Simulation summary

Calculations on a sheet of BiSbSTe2 with HSE06 (remark: doubtful) yield an electron affinity of 4.15 eV. Calculations on orthorhombic K2PtSSe in Pmmn, #59 (2/2 superlattice) with PET-MAD-S 1.6 (machine-learned potential) yield a bulk modulus of 34 GPa. Calculations on a sheet of HfSeTe with PET-OMat-S (machine-learned potential) (remark: doubtful: it includes the strain energy of another functional's geometry) yield an energy of formation of -1.08 eV per atom. Calculations on trigonal PtSTe in P3m1, #156 with PBE+D3(BJ) yield a volume of 20.1 Å³ per atom. With PBEsol, we obtain for hexagonal MnNiSi a density of states within about 0.4 eV of the Fermi level of 0.703 states/eV per atom, a spin polarisation near the Fermi level of -20.24 % and a largest spin moment on one atom of 2.274 μB. Calculations on orthorhombic ordered Ta0.5Nb0.5WCN in Pmm2, #25 (3/3 superlattice) with r2SCAN yield a mean distance from Nb to its 6 nearest neighbours of 2.235 Å. With PBEsol, we obtain for SiGe in P-6m2 (remark: doubtful: the gap is so narrow that the bands may be inverted) a hole mass (harmonic mean over directions) of 0.172 m_e. Calculations on hexagonal ordered TaMo0.5W0.5N2 in P-6m2, #187 (2/2 superlattice) with LDA (remark: doubtful: it includes the strain energy of another functional's geometry) yield an energy of formation of -1.31 eV per atom. With r2SCAN+D3(BJ), we obtain for a two-dimensional structure of ordered In0.5Ga0.5Se (180°-twisted bilayer, Se-on-Ga stacking) (remark: doubtful) an ionization potential of 5.60 eV. With r2SCAN+D3(BJ), we obtain for monoclinic ordered HfSSe0.5Te0.5 in Cm, #8 an energy of formation of -1.56 eV per atom. Calculations on monoclinic AuBi4PdSn4 in C2, #5 (1/1 superlattice) with PBEsol yield an energy of formation of -0.13 eV per atom. Calculations on monoclinic FeSSe in P2/m, #10 (1/1 superlattice) with PBEsol yield a hole mass (harmonic mean over directions) of 0.688 m_e, a shear modulus (Hill average) of 112.9 GPa, a Young's modulus (Hill average) of 270.5 GPa, a highest zone-centre vibration of the computed cell of 415.5 cm⁻¹, a Poisson's ratio (Hill average) of 0.198 and a longitudinal speed of sound in a polycrystal of 6.873 km/s.